Within r2SCAN, SrCaV$_2$O$_6$ [Cmcm] is found to have a magnetic moment per atom of 0.20 Bohr magnetons per atom. Within PBEsol, CdMnTe$_2$ [P3m1] (at p = 1.5 GPa) is found to have a magnetic moment per atom of 1.25 Bohr magnetons per atom. Within LDA, VSnS4 [C2/m] (+0.8% uniaxial strain along [001]) is found to have a magnetic moment per atom of 0.00 Bohr magnetons per atom. Within AM05, Mn$_2$PdZn [P4/mmm] (-1.2% biaxial strain parallel to (001)) (remark: not the ground state) is found to have a magnetic moment per atom of 1.93 Bohr magnetons per atom. MnFePdNi [Cmmm] (at p = 1.5 GPa) was studied in r2SCAN, where its magnetic moment per atom equals 1.60 Bohr magnetons per atom. CdCo3O4 [Pm] was studied in PBEsol (remark: not the ground state), where its magnetic moment per atom equals 1.10 Bohr magnetons per atom. Within optB88-vdW, Cu$_2$NiAl [Fm$\bar{3}$m] (using the Cu$_2$NiSn cell parameters) is found to have a magnetic moment per atom of 0.00 Bohr magnetons per atom. An atomically thin sheet of MnBr$_2$ (both in-plane lattice constants changed by +1%) was studied in LDA (VWN), where its magnetic moment per atom equals 1.67 Bohr magnetons per atom. Within PBEsol, CoPd3 [Pm-3m] is found to have a magnetic moment per atom of 0.80 Bohr magnetons per atom. Measurements on CoPd3 (phase not stated) find a saturation moment per atom of 0.85 μB (extrapolated to 0 K and infinite field, magnetic induction). Fe$_2$PCl [P4mm] (uniaxially strained by +1% along [110]) was studied in rev-vdW-DF2, where its magnetic moment per atom equals 1.07 Bohr magnetons per atom. SnFeKO₄ [Pnma] was studied in r2SCAN, where its magnetic moment per atom equals 0.00 Bohr magnetons per atom. Within vdW-DF2, KNaFeF$_4$ [I4mm] (at p = 3 GPa) is found to have a magnetic moment per atom of 0.00 Bohr magnetons per atom.